Computed values

Q: What does r²SCAN give for substitutional P on the N site (P_N) in beta-silicon nitride (Wyckoff letter h, multiplicity 6, 3-fold coordinated by Si, mean bond length 1.74 Å)?
A: The nearest-neighbour P–Si distance, charge state +2 is 2.21 Å, the distance of the P atom from the lattice site, charge +2 is 1.11 Å, the nearest-neighbour P–Si distance, charge state +1 is 2.09 Å, the distance of the P atom from the lattice site, charge +1 is 0.21 Å, the nearest-neighbour P–Si distance, charge state 0 is 2.07 Å and the distance of the P atom from the lattice site, charge 0 is 0.74 Å.

Q: What does B2GP-PLYP-D3(BJ)//ωB97X-D3(BJ) give for the gas-phase dissociation Zr(CH2tBu)Cl3 → Zr(CH2tBu)Cl2 + Cl (remark: not checked against measurements)?
A: The bond dissociation energy (BDE) at 0 K is 5.18 eV.

Task: estimate the rev-vdW-DF2//r2SCAN+rVV10 result for the removal of one surface atom as Ru(g) on clean Ru(0001) surface after uptake of 11.9 H atoms/nm² (0.76 nm² surface cell) (remark: not checked against measurements; an upper bound).
Answer: E_rem, lowest value among the sites found, any ligands sourced from the surface 8.77 eV

Task: estimate the r2SCAN+rVV10 with HSE06 band edges result for interstitial Cr (Crᵢ) in aluminum antimonide (remark: a lower state may be missing; the guest may have taken a host atom's site; such peaks were too low in GaN).
Answer: luminescence peak if a centre of charge -1 captures a hole radiatively 1.12 eV

Q: What does LAK on r2SCAN geometries give for a Zn atom (bonded to 4 O; 2.23 Å from the defect) at interstitial H (charge -1; as a hydroxyl; nearest metals Zn at 2.2 Å, Ga at 2.5 Å, Ga at 2.7 Å, In at 2.8 Å and Ga at 3.0 Å) in non-crystalline In–Ga–Zn oxide with [In]:[Ga]:[Zn] = 1:3:2 (remark: such values missed their lab check; a learned potential made the glass; it may ionize in a larger cell; metals trap two of the electrons, and in HSE06 such forms are almost never as stable as charge +1; includes a lasting rearrangement of the glass)?
A: The ⁶⁷Zn quadrupolar coupling constant C_Q is 29.2 MHz.

Q: What does LDA on PBEsol geometries give for randomly placed Ru atoms on Si sites in ruthenium monosilicide [Pm3̄m] (2.8 defects per 100 lattice sites, i.e. 6% of the Si sublattice)?
A: The density of states at the Fermi level is 0.26 states/(eV atom).

Q: What does r²SCAN give for an O atom (neighbours In at 2.14 Å (which has 6 O), Zn at 2.15 Å (5 O), In at 2.17 Å (6 O), In at 2.18 Å (4 O); 2.97 Å from the defect) at an O vacancy holding one H (charge 0; as H on metal; the missing O was bonded to 4 In; nearest metals In at 1.9 Å, In at 2.3 Å, Zn at 2.6 Å, In at 2.8 Å and In at 2.9 Å) in non-crystalline In–Ga–Zn oxide with [In]:[Ga]:[Zn] = 10:1:1 (remark: not checked against measurements; a learned potential made the glass; it may ionize in a larger cell; this form is never the stable one in HSE06)?
A: The ¹⁷O a_iso is -44.4 MHz, the principal ¹⁷O hyperfine coupling constant of smallest magnitude is -33.0 MHz, the intermediate-magnitude principal value of the ¹⁷O hyperfine tensor is -33.2 MHz and the principal ¹⁷O HFCC (largest in magnitude) is -67.0 MHz.

Q: What does r2SCAN+rVV10 give for PH3 adsorbed on Si₀.₅Ge₀.₅(100)-p(2×2) (bare surface, buckled dimers) (1.22 nm² supercell) (remark: not checked against measurements; one random arrangement of the alloy)?
A: The energy of molecular adsorption, with negative values meaning bound is -1.27 eV.

Task: estimate the HSE06 + Boltzmann transport with a constant mean free path result for BaAu₅ [P6/mmm] (r²SCAN geometry) (remark: the same calculation in r2SCAN missed its lab check; so anisotropic that a polycrystal's value can lie far from the mean).
Answer: effective carrier density derived from the magnitude of the averaged Hall coefficient at 295 K 3.47 ×10²² cm⁻³ and Hall mobility per nanometre of carrier mean free path (T = 295 K) 1.34 cm2/V·s

Q: What does optB88-vdW//rev-vdW-DF2 give for AlH₃Br_ads → AlH₃_ads + Br_ads on aluminum-terminated Al₃Ta(110) (remark: the same calculation in rev-vdW-DF2 missed its lab check)?
A: The activation barrier relative to the adsorbed reactant is 0.11 eV.

Q: What does HSE06 on r2SCAN geometries give for an O atom (bonded to 3 In; 2.92 Å from the defect) at an O vacancy holding one H (charge -1; as H on metal; the missing O was bonded to 2 In and 1 Ga; nearest metals In at 1.4 Å, In at 1.9 Å, Ga at 2.2 Å, In at 3.4 Å and In at 3.4 Å) in amorphous In-Ga oxide (In:Ga = 2:1) (remark: such values missed their lab check; a learned potential made the glass; metals trap two of the electrons, and in HSE06 such forms are almost never as stable as charge +1)?
A: The NQCC C_Q for ¹⁷O is 3.05 MHz.

Task: estimate the PBE0-D3(BJ) result for gaseous Ta(tBu)Cl4.
Answer: electric dipole moment 2.76 D, highest occupied molecular orbital (HOMO) energy -8.20 eV, calculated HOMO-LUMO energy gap 5.07 eV, zero-point vibrational energy 331.3 kJ/mol, S°(298 K) 501 J/(mol K) and harmonic ν̃ of the most intense IR band 396 1/cm